Calculated properties

## hydroxyl-covered monoclinic HfO2(-111) with OH densities of 2.3 nm⁻² (terminal) and 2.3 nm⁻² (bridging), C atom (bonded to 3 H and C; one of 8 alike) of intact adsorbed Ti(OiPr)4, coverage 0.57 per nm²
HSE06 ΔSCF on r2SCAN+rVV10 geometries results
remark: its lab check passed, but had no case like this
C 1s binding energy (referenced to the vacuum level of the adsorbate-free surface, calibrated to one measured line): 289.72 eV

## low-cristobalite SiO2 (101) facet terminated by single silanols at 4.9/nm², C atom (in C8H21N2Sn; bonded to 3 H and C; one of 3 alike) of the adsorbed product of the step O-H* + Sn(tBu)(NMe2)3 → O-Sn(tBu)(NMe2)2* + HNMe2, coverage 0.61 per nm²
r2SCAN ΔSCF on r2SCAN+rVV10 geometries results
remark: its lab check passed, but had no case like this; the product may have lower forms
C 1s binding energy (referenced to the vacuum level of the adsorbate-free surface, calibrated to one measured line): 290.56 eV

## clean (111) surface of iridium, C atom (in C7H9; bonded to 3 C, and to Ir of the surface) of the adsorbed product of the step Ru(EtCp)2 → Ru(EtCp)* + EtCp*, coverage 0.98 per nm²
r2SCAN ΔSCF on r2SCAN+rVV10 geometries results
remark: its lab check passed, but had no case like this; the product may have lower forms
C 1s core-level binding energy (CLBE, Fermi-level reference, aligned to one measured peak): 284.34 eV

## bare Si(100), with buckled dimers (p(2×2)), C atom (in C12H29N3Ta; bonded to N and 3 C) of reacted Ta(NtBu)(NEt2)3 (split into C12H29N3Ta (on Si) and C4H10N (on Si)), coverage 0.42 per nm²
HSE06 ΔSCF on r2SCAN+rVV10 geometries results
remark: its lab check passed, but had no case like this; other products may be lower
C 1s binding energy (referenced to the vacuum level of the adsorbate-free surface, calibrated to one measured line): 291.35 eV

## bare 4H-polytype SiC(11-20), C atom (in C2H3O2; bonded to 3 H and C) of reacted acetic acid (split into C2H3O2 (on C and Si) and H (on C)), coverage 0.93 per nm²
HSE06 ΔSCF on r2SCAN+rVV10 geometries results
remark: other products may be lower
C 1s binding energy (referenced to the vacuum level of the adsorbate-free surface, calibrated to one measured line): 289.78 eV
ΔBE(C 1s) vs. the substrate peak: 1.88 eV

## bixbyite In2O3(111) fluorinated to 3.4 bridge-bonded F atoms nm⁻², C atom (in C3H9Si; bonded to 3 H and Si; one of 3 alike) of reacted SiMe3Cl (split into C3H9FSi (with F from the slab, with no bond to the surface) and Cl (on In)), coverage 0.56 per nm²
HSE06 ΔSCF on r2SCAN+rVV10 geometries results
remark: its lab check passed, but had no case like this; other products may be lower
C 1s binding energy (referenced to the vacuum level of the adsorbate-free surface, calibrated to one measured line): 289.88 eV

## bare InAs(110), C atom (in C2H6Al; bonded to 3 H and Al; C-Al 1.98 Å) of the adsorbed product of the step AlMe3 → AlMe2* + Me*, coverage 0.64 per nm²
HSE06 ΔSCF on r2SCAN+rVV10 geometries results
remark: its lab check passed, but had no case like this; the product may have lower forms
C 1s binding energy (referenced to the vacuum level of the adsorbate-free surface, calibrated to one measured line): 288.31 eV

## hydroxylated wurtzite ZnO(0001) (5.6 bridging OH/nm²), C atom (in C5H13InNO; bonded to 3 H and N; one of 2 alike) of the adsorbed product of the step O-InMe(dmp)* + H2O → O-In(OH)(dmp)* + CH4 (earlier: InMe2(dmp) binds at O-H and loses Me as CH4; dmp = 3-dimethylaminopropyl), coverage 0.92 per nm²
r2SCAN ΔSCF on r2SCAN+rVV10 geometries results
remark: its lab check passed, but had no case like this; the slab has an unscreened polarization field; the slab's own field lowers the top's lines by roughly 0.2 eV against the substrate's; the product may have lower forms
C 1s binding energy (referenced to the vacuum level of the adsorbate-free surface, calibrated to one measured line): 289.31 eV

## bare Ge(100), with buckled dimers (p(2×2)), C atom (in C8H13Pt; bonded to H, 2 C and Pt; one of 4 alike) of reacted Pt(MeCp)Me3 (split into C8H13Pt (on Ge) and CH3 (on Ge)), coverage 0.78 per nm²
PBEsol ΔSCF on r2SCAN+rVV10 geometries results
remark: its lab check passed, but had no case like this; other products may be lower
C 1s binding energy (referenced to the vacuum level of the adsorbate-free surface, calibrated to one measured line): 289.41 eV

## bare W(110), C atom (bonded to 3 H and C) of intact adsorbed BuSH, coverage 0.88 per nm²
RPBE ΔSCF on r2SCAN+rVV10 geometries results
remark: its lab check passed, but had no case like this; at best metastable, as a reacted form is lower; the hole is probably overscreened in this small cell
C 1s core-level binding energy (CLBE, Fermi-level reference, aligned to one measured peak): 285.01 eV

## clean (110) surface of tantalum, C atom (in C8H13Pt; bonded to H and 2 C, and to 2 Ta of the surface) of reacted Pt(MeCp)Me3 (split into C8H13Pt (on Ta) and CH3 (on Ta)), coverage 0.81 per nm²
PBEsol ΔSCF on r2SCAN+rVV10 geometries results
remark: its lab check passed, but had no case like this; other products may be lower
C 1s core-level binding energy (CLBE, Fermi-level reference, aligned to one measured peak): 284.21 eV

## amorphous SiO2 on amorphous InGaZnO4, added C atom (bonded to 2 O at 1.25 to 1.27 Å and 1 In at 2.23 Å; 4.1 Å into the amorphous InGaZnO4 from the interface) at C on O's site with added H (charge +5; 5.2 Å into the amorphous InGaZnO4 from the interface) in a stack
HSE06 ΔSCF results
remark: atoms' shifts narrowly missed their lab check; one small model of the interface; includes a wider rearrangement of the stack; an unsure alignment; atoms move off their sites
C 1s peak position (binding energy, amorphous InGaZnO4 VBM at zero, calibrated to one experimental peak): 285.81 eV